First-principles data

## BaPt2Sn intermetallic in Pmmn
r2SCAN results
K_0: 63 GPa

## Na2TlPuCl6 in R3
r²SCAN+rVV10 shifted to the HSE06 gap results
zero-frequency electronic refractive index: 1.68
ε_inf: 2.83
refractive index n (λ = 589 nm): 1.70
zero-frequency electronic birefringence Δn(0): 0.014
589 nm birefringence: 0.015
Abbe value: 46